DFT results

Task: estimate the HSE12 result for rhombohedral RhRbCs2F6 [R-3] (remark: doubtful: it includes the strain energy of another functional's geometry).
Answer: energy of mixing from Cs3RhF6 and Rb3RhF6 in the R-3 structure -20.71 meV/atom